Calculated properties

Crystal, Case, Method, Result
atomic hydrogen on the (111) surface of ferromagnetic nickel, "the most weakly bound atom of an adsorbed layer of 10.5 H atoms/nm² (5 per cell), with the others left on the surface, most stable site", rev-vdW-DF2, "maximum host-atom displacement induced by all H atoms in the cell 0.10 Å; host deformation energy E_def (per cell, all H atoms combined) 0.06 eV"
transition state for O penetration into the Al-terminated Al₃Ta(110) surface, "1.4 O atoms/nm², between its most stable site up to 2.15 Å deep and that 2.15 to 5 Å deep", rev-vdW-DF2, maximum host-atom displacement 0.67 Å; host deformation energy 1.12 eV
atomic O on the N-terminated ε-TaN(10-11) surface, "the most weakly bound atom of an adsorbed layer of 4.8 O atoms/nm² (4 per cell), with the others left on the surface, most stable site", rev-vdW-DF2, "maximum host-atom displacement induced by all O atoms in the cell 0.20 Å; host deformation energy E_def (per cell, all O atoms combined) 0.90 eV"
transition state for diffusion of N into the stepped Ru(101̄5) surface, "the most weakly bound atom of an adsorbed layer of 9.9 N atoms/nm² (10 per cell), with the others left on the surface, between its most stable site up to 2.15 Å deep and that 2.15 to 4.3 Å deep", rev-vdW-DF2, "maximum host-atom displacement induced by all N atoms in the cell 0.59 Å; host deformation energy E_def (per cell, all N atoms combined) 4.97 eV"